Ta4BS5 (C2/m, #12) by DFT-r2SCAN -> unscreened Drude plasma frequency ħω_p 2.52 eV, smallest principal Drude plasma energy ħω_p 0.79 eV, lowest volume plasmon energy Ep 1.14 eV, photon-energy span of the clear window above the plasmon 0.00 eV, fraction of incident sunlight absorbed by an opaque specimen 57 %, visible light transmittance of a 10 nm film 26 %
ZnNb4C2As (P-6m2, #187) by DFT-r2SCAN -> per-atom electron population of the occupied As(4s) states 1.5, occupied As 4s band center relative to the Fermi level -12.08 eV, per-atom electron population of the occupied As(4p) states 3.6, occupied As 4p band center relative to the Fermi level -4.18 eV
W6NbTa5 (Immm, #71) by DFT-r2SCAN -> single-crystal elastic constant C44 63.1 GPa, single-crystal elastic constant C55 90.5 GPa, single-crystal elastic constant C66 62.7 GPa
C6S4I4 (P-1) by DFT-HSE06 -> calculated min. direct gap 2.01 eV, calculated E_gap with SO coupling 1.88 eV, calculated direct gap Eg,dir with spin-orbit coupling included 2.02 eV